At the PBE level, SnGe₅Si₂ in R3m (-1.5% equibiaxial strain in (0001)) shows a density of states within about 0.2 eV of the Fermi level of 0.071 states/eV per atom, an energy relative to the unstrained cell of 5.096 meV/atom and a mean in-plane stress, positive in tension of -2.158 GPa.

At the r2SCAN level, CrMnTe₂ in Imm2 shows a density of states within about 0.2 eV of the Fermi level of 0.516 states/eV per atom, a spin polarisation near the Fermi level of 29.02 % and a largest spin moment on one atom of 4.135 μB.

At the PBEsol level, Ti2CSi in R-3m (-0.8% biaxial strain in the (0001) plane) shows a density of states within about 0.2 eV of the Fermi level of 0.458 states/eV per atom, a mean Fermi velocity of 4.087 10⁵ m/s, an energy relative to the unstrained cell of 2.157 meV/atom and a mean in-plane stress, positive in tension of -2.672 GPa.

According to GFN1-xTB (tight binding), GeSi3C3Sn in R3m has a density of states within about 0.2 eV of the Fermi level of 0.113 states/eV per atom.

At the LDA level, Ga₃Li in Pm3̄m shows a density of states within about 0.2 eV of the Fermi level of 0.331 states/eV per atom.

According to r2SCAN, IrWO₅ in Amm2 (+1.6% equibiaxial strain in (001)) has a density of states within about 0.2 eV of the Fermi level of 0.259 states/eV per atom, a largest spin moment on one atom of 0.000 μB, an energy relative to the unstrained cell of 11.74 meV/atom and a mean in-plane stress, positive in tension of 9.072 GPa.

According to PBE, InPb in Pm-3m (on the lattice of LiPb) has a density of states within about 0.2 eV of the Fermi level of 0.468 states/eV per atom, a mean Fermi velocity of 14.03 10⁵ m/s, an elastic constant C11 of 111.2 GPa, an elastic constant C12 of 132.0 GPa and an elastic constant C44 of 38.83 GPa.

At the PBE level, TaSiCSn in Pmm2 shows a density of states within about 0.2 eV of the Fermi level of 0.569 states/eV per atom and a mean Fermi velocity of 3.618 10⁵ m/s.

According to PBEsol, SrSnTi₂Se₆ in P4/mmm (remark: doubtful) has a density of states within about 0.2 eV of the Fermi level of 0.396 states/eV per atom.

At the PBE level, CaMgHf2P4 in P4/mmm (+6.75% shear strain between [110] and [001]) shows a density of states within about 0.2 eV of the Fermi level of 0.234 states/eV per atom, an energy relative to the unstrained cell of 12.21 meV/atom and a shear stress of 3.042 GPa.

At the PBEsol+SOC level, BaAg₂As₂ in I4/mmm (ε_[100] = +4.5%, uniaxial) shows a density of states within about 0.2 eV of the Fermi level of 0.376 states/eV per atom.

At the PBE level, CoAgCu₂ in C2/m (+1% equibiaxial strain in (001)) shows a density of states within about 0.2 eV of the Fermi level of 0.872 states/eV per atom, a mean Fermi velocity of 2.923 10⁵ m/s, a spin polarisation near the Fermi level of -61.52 %, a largest spin moment on one atom of 1.596 μB, an energy relative to the unstrained cell of 1.073 meV/atom and a mean in-plane stress, positive in tension of 1.478 GPa.

According to PBEsol, FePtNi₂ in P3m1 has a density of states within about 0.2 eV of the Fermi level of 1.219 states/eV per atom, a mean Fermi velocity of 2.529 10⁵ m/s, a spin polarisation near the Fermi level of -69.19 % and a largest spin moment on one atom of 2.769 μB.

At the r2SCAN level, TaW₂ in Fmmm (biaxially strained by +1.5% in the (001) plane, cell otherwise fixed) shows a density of states within about 0.2 eV of the Fermi level of 0.459 states/eV per atom, a mean Fermi velocity of 7.274 10⁵ m/s, an energy relative to the unstrained cell of 13.79 meV/atom and a mean in-plane stress, positive in tension of 8.504 GPa.

At the revPBE+D3(BJ) level, CdTe (cadmium telluride) in P6₃/mmc shows a density of states within about 0.2 eV of the Fermi level of 0.197 states/eV per atom, a mean Fermi velocity of 4.998 10⁵ m/s and an energy relative to the wurtzite structure of 50.06 meV/atom.

According to PBE, Y3Hf3CoHg2 in Amm2 (-1.6% uniaxial strain along [010]) has a density of states within about 0.2 eV of the Fermi level of 1.269 states/eV per atom.

At the PBEsol level, NbMoO₅ in Amm2 shows a density of states within about 0.2 eV of the Fermi level of 0.283 states/eV per atom, a spin polarisation near the Fermi level of 22.17 % and a largest spin moment on one atom of 0.269 μB.

At the LDA level, Fe₂SSe in P6̄m2 (4 GPa) shows a density of states within about 0.2 eV of the Fermi level of 0.895 states/eV per atom and a mean Fermi velocity of 2.814 10⁵ m/s.

At the WC level, a sheet of IrAsI (+1.5% biaxial strain in its plane) shows a density of states within about 0.2 eV of the Fermi level of 0.815 states/eV per atom.

According to LDA, CdMnTe₂ in P4/mmm (remark: not the ground state) has a density of states within about 0.2 eV of the Fermi level of 0.368 states/eV per atom, a mean Fermi velocity of 5.425 10⁵ m/s, a spin polarisation near the Fermi level of 8.32 %, a shear modulus (Hill average) of 28.25 GPa, a Young's modulus (Hill average) of 73.50 GPa and a largest spin moment on one atom of 4.272 μB.

According to PW91, Ru₂CuNi in Pmmm (biaxially strained by +3% in the (001) plane, cell otherwise fixed) has a density of states within about 0.2 eV of the Fermi level of 1.252 states/eV per atom and a mean Fermi velocity of 3.157 10⁵ m/s.

At the PBE level, ZrTi2TaSi4 in Pmmm (at 16 GPa) shows a density of states within about 0.2 eV of the Fermi level of 0.499 states/eV per atom.

At the r2SCAN level, LiMo3O4 in Cmmm (at 20 GPa) shows a density of states within about 0.2 eV of the Fermi level of 0.390 states/eV per atom.

At the PBEsol level, Ni₂GeSi in Pmn2₁ (+2% equibiaxial strain in (001)) shows a density of states within about 0.2 eV of the Fermi level of 0.266 states/eV per atom and a mean in-plane stress, positive in tension of 4.636 GPa.

At the r2SCAN level, AuGaS₂ in P3m1 (remark: doubtful) shows a density of states within about 0.2 eV of the Fermi level of 0.066 states/eV per atom.

At the PBE level, WMoGeSi₃ in Amm2 (ε_[001] = -0.75%, uniaxial) (remark: doubtful) shows a density of states within about 0.2 eV of the Fermi level of 0.104 states/eV per atom.

According to PBE, BeHg₂ in Amm2 has a density of states within about 0.2 eV of the Fermi level of 0.291 states/eV per atom.

According to PBEsol, Ir2Pd in I4/mmm (+1.6% biaxial strain in the (001) plane) has a density of states within about 0.2 eV of the Fermi level of 1.254 states/eV per atom, a mean Fermi velocity of 4.184 10⁵ m/s, an energy relative to the unstrained cell of 9.520 meV/atom and a mean in-plane stress, positive in tension of 6.712 GPa.

According to PBEsol, Ta₃Nb₃CN₂ in P3m1 (biaxially strained by -2.25% in the (0001) plane, cell otherwise fixed) has a density of states within about 0.2 eV of the Fermi level of 0.378 states/eV per atom, an energy relative to the unstrained cell of 27.80 meV/atom and a mean in-plane stress, positive in tension of -15.18 GPa.

At the rSCAN level, PdTeSe in P3m1 (-1.5% equibiaxial strain in (0001)) shows a density of states within about 0.2 eV of the Fermi level of 0.447 states/eV per atom.

At the revPBE level, antiperovskite Gd₃AlC (-0.5% equibiaxial strain in (001)) shows a density of states within about 0.2 eV of the Fermi level of 0.517 states/eV per atom, a spin polarisation near the Fermi level of -24.67 % and a largest spin moment on one atom of 7.207 μB.

According to PBEsol, NiRu in P4/mmm has a density of states within about 0.2 eV of the Fermi level of 1.321 states/eV per atom, a mean Fermi velocity of 3.864 10⁵ m/s, a shear modulus (Hill average) of 134.5 GPa, a Young's modulus (Hill average) of 349.2 GPa, an elastic constant C11 of 443.9 GPa and an elastic constant C12 of 213.7 GPa.